DFT results

The removal of one surface atom as SiBr2(g) on initially bare Si(100), with buckled dimers (p(2×2)), after adsorbing 3.4 Br per nm² (1.18 nm² cell) was studied in rev-vdW-DF2//r2SCAN+rVV10 (remark: not checked against measurements; an upper bound), where its removal energy (at the easiest site found, with any ligands taken from the surface) equals 4.87 eV.
The removal of one surface atom as AlCl3(g) on initially bare amorphous Al2O3, after adsorbing 7.2 HCl per nm² (1.11 nm² cell) was studied in HSE06//r2SCAN+rVV10 (remark: not checked against measurements; a rebuilt layer, which a real surface needn't reach; an upper bound; one patch of a glass that a learned potential made), where its removal energy (at the easiest site found, with any ligands taken from the surface) equals 1.53 eV.